{"formula": "the reactant complex of the gas-phase ligand exchange Nb((CH3)3CN)(N(CH3)2)3 + BCl3 → Nb((CH3)3CN)(N(CH3)2)2Cl + BCl2N(CH3)2", "case": "singlet", "xc": "ωB97X-D3(BJ)", "niobium–nitrogen distance for the bond that the reaction cleaves [angstrom]": 2.26, "Nb-N MBO (bond broken on reaction)": 0.41, "boron–chlorine distance for the bond that the reaction cleaves [angstrom]": 1.91, "B-Cl MBO (bond broken on reaction)": 0.89, "Nb-Cl internuclear distance for the bond formed in going from reactants to products [angstrom]": 2.87, "Mayer bond index of the Nb-Cl bond that the reaction creates": 0.38}
{"formula": "the gas-phase protolysis Nb(CH3O)5 + N2H4 → Nb(NH2NH)(CH3O)4 + CH3OH", "xc": "ωB97X-D3(BJ)", "length of the newly formed Nb–N bond in the first product [angstrom]": 2.00, "Mayer bond order of the first product's new niobium–nitrogen bond": 1.21, "first product's Hirshfeld charge on niobium [e]": 0.93, "length of the newly formed H–O bond in the second product [angstrom]": 0.96, "BO_Mayer(H–O) of the new bond in product 2": 0.98}
{"formula": "the product complex of the gas-phase protolysis Nb(N(CH3)2)5 + HI → Nb(N(CH3)2)4I + HN(CH3)2", "case": "singlet", "xc": "ωB97X-D3(BJ)", "niobium–nitrogen distance for the bond that the reaction cleaves [angstrom]": 2.47, "Nb-N MBO (bond broken on reaction)": 0.30, "hydrogen–iodine distance for the bond that the reaction cleaves [angstrom]": 2.70, "H-I MBO (bond broken on reaction)": 0.05, "Nb-I internuclear distance for the bond formed in going from reactants to products [angstrom]": 2.91, "Mayer bond index of the Nb-I bond that the reaction creates": 0.92}